r2SCAN+rVV10 gives PdCo₈ intermetallic (space group I4/mmm) (+1% biaxial strain in the (001) plane) a net magnetization of 1.7 Bohr magnetons per atom.
PBEsol predicts that ZnSm₂Y intermetallic (space group P4mm) has a net magnetization of 3.3 Bohr magnetons per atom.